| crystal | space group | case | method | remark | result |
|---|---|---|---|---|---|
| amorphous In-Ga-Zn-O (In:Ga:Zn = 3:1:1) | - | O atom (bonded to 1 In and 2 Zn; 3.64 Å from the defect) at interstitial H (charge -1; as a hydroxyl; nearest metals Zn at 2.4 Å, In at 2.6 Å, Ga at 2.6 Å, In at 2.7 Å and In at 2.9 Å) | LAK on r²SCAN geometries | such values missed their lab check; a learned potential made the glass; metals trap two of the electrons, and in HSE06 such forms are almost never as stable as charge +1; includes a lasting rearrangement of the glass | nuclear quadrupole coupling constant C_Q of ¹⁷O 3.57 MHz |
| amorphous In-Ga-Zn-O (In:Ga:Zn = 5:1:6) | - | H atom (neighbours Zn at 1.67 Å (which has 3 O), In at 1.84 Å (5 O); nearest O at 2.46 and 2.65 Å) at an O vacancy with one H 2.7 Å away (charge -1; as H on metal; the missing O was bonded to 1 In and 3 Zn; the metals nearest to the vacant site are Zn at 1.6 Å, Zn at 1.8 Å, In at 2.0 Å, Zn at 2.2 Å and Zn at 3.1 Å) | LAK on r²SCAN geometries | such values missed their lab check, which had only other elements; a learned potential made the glass; it may ionize in a larger cell; metals trap two of the electrons, and in HSE06 such forms are almost never as stable as charge +1 | ²H quadrupole coupling constant C_Q 0.078 MHz; η$_{Q}$ 0.22 |
| Si(100) 2×1 with both atoms of every dimer bearing one F | - | etch step F(g) → F (on its neighbour Si), with the surface's Si-Si parted (the first reaction of F• near the Ge-Si back bond of (*Si)2(*SiF)GeF; Ge in place of the reacting Si atom), 1.18 nm² supercell | rev-vdW-DF2//r²SCAN+rVV10 | not checked against measurements | reaction energy with the separated reactants as the zero of energy -3.59 eV |
| 4H-carborundum | P6$_{3}$mc, no. 186 | Al$_{\mathrm{Si}}$–Be$_{\mathrm{Si}}$ center, 4H polytype, charge -1, spin 1, on the hexagonal site of Si and the hexagonal site of Si, about C1 symmetry, nucleus: C with 3 Si at 1.86 to 1.87 Å, with the most spin | r²SCAN on HSE06 geometries | the ground state is unsure; in a test radical the isotropic part was over 25% off the all-electron value | ¹³C isotropic hyperfine parameter a$_{iso}$ 45.0 MHz; dipolar ¹³C hyperfine coupling constant T (A∥ = a$_{iso}$ + 2T) 22.6 MHz |
| adsorbed H$_{2}$ on Mo(321) (cyclopentadienyl precoverage 2.4 nm⁻²) | - | supercell area of 1.67 nm² | RPBE//rev-vdW-DF2 | the same calculation in rev-vdW-DF2 missed its lab check on clean surfaces; it may split as it lands; the layer has a lower arrangement that the search missed; the clean surface's cell may differ in width | ΔΔE_ads vs. clean surface (positive = weaker binding) 0.07 eV |
| amorphous InGaO_x (In/Ga = 1/2) | - | O atom (bonded to 1 In and 3 Ga; 3.17 Å from the defect) at interstitial H (charge -1; as a hydroxyl; nearest metals Ga at 2.5 Å, In at 2.7 Å, Ga at 2.8 Å, Ga at 3.0 Å and In at 3.1 Å) | DFT (r2SCAN) | not checked against measurements; a learned potential made the glass; metals trap two of the electrons, and in HSE06 such forms are almost never as stable as charge +1; without the cell's charged background, about 0.2 eV higher per unit of positive charge; with the core hole its sign may differ | O 1s XPS binding energy shift (initial-state approximation) referenced to the mean of all O sites in the defect-free film 0.42 eV; initial-state oxygen 1s core-electron binding energy minus that of the same atom without the defect -0.23 eV |
| ruthenium(0001) carrying a quarter monolayer of oxygen in hcp hollows, (2×2) | - | band of the rock of CH3 bonded to Ru (the lower in wavenumber of 2 such; one mode per cell) at the reacting site after the step InMe3 → InMe2* + Me*, 1.0 nm² surface cell | DFT-PBEsol | not checked against measurements; another conformer than in r2SCAN+rVV10; the product may have lower forms | absolute IR intensity A per cell (E-field perpendicular to the surface) 3.7 km/mol |
| adsorbate-free α-Al$_{2}$O$_{3}$(0001) | - | etch step COF2(g) → COF (on 1 Al and 1 O) + F (on 1 Al), with the surface's Al-Al, Al-O and Al-O parted (COF2 breaking its C-F bond), cell area 1.37 nm² | r²SCAN+rVV10 | not checked against measurements | adsorption energy ΔE$_{ads}$ of the unreacted species (more negative = more strongly bound) -0.96 eV; product energy minus the sum of the isolated reactant energies -2.83 eV |
| I/Rh(111) with 1.3 I atoms nm⁻² adsorbed on the originally clean surface | - | reaction 1/2 I2(g) → I(surface), 0.75 nm² supercell | RPBE//r²SCAN+rVV10 | r2SCAN+rVV10 missed its lab check; its electronic state is in doubt; r2SCAN+rVV10's magnetism here may be an artefact | mean ΔE$_{rxn}$ from zero up to this coverage -1.62 eV |
| the gas-phase dissociative ionization e⁻ + Fe(CO)3(OH2) → Fe(CO)3⁺ + H2O + 2 e⁻ | - | - | CCSD(T)//ωB97X-D3(BJ) | not checked against measurements; some of this molecule's thresholds have a large triples correction; spin-contaminated | thermodynamic threshold (T = 0 K) 8.06 eV |
| clean InN (10$\bar{1}$0) | - | reaction PH3(g) → PH2* + H* (dissociative adsorption; PH2 goes to the N atom and H to the In atom) at two bonded surface atoms (bare In and bare N), 1.61 nm² supercell | rev-vdW-DF2//r²SCAN+rVV10 | not checked against measurements | E$_{ads}$ of the unreacted molecule (negative = bound) -1.17 eV; reaction energy with the separated reactants as the zero of energy, to the product -1.96 eV |
| freestanding HfO$_{2}$ membrane with (111) faces and 6 cation layers, derived from the polar oIII polymorph (Pca2_1) | - | polar axis c, 1 × (OH⁻ on +P face, H⁺ on −P face) per 45 Å² cell, 2 La on Hf sites and 1 O vacancy per cell, dopants in the outermost cation plane on the negative side | r²SCAN+rVV10 | not checked against measurements; includes a lasting rearrangement of the host | effective coordination number averaged over La sites 6.35; avg. bond length (La) 2.420 angstrom; average Bader charge on the lanthanum atoms 2.16 e; minimum La–La separation 3.66 angstrom; minimum La–oxygen vacancy separation 3.67 angstrom; mean Δ(bond vector) far from dopants 0.01 angstrom |